- RuCu$_4$Al$_3$ (P3m1): HSE06 hybrid DFT density of states within about 0.2 eV of the Fermi level 0.327 states/eV per atom
- CaPd$_3$ZnAl (P2/m), keeping the CaNi$_3$ZnAl lattice: DFT (PBEsol) density of states within about 0.2 eV of the Fermi level 0.381 states/eV per atom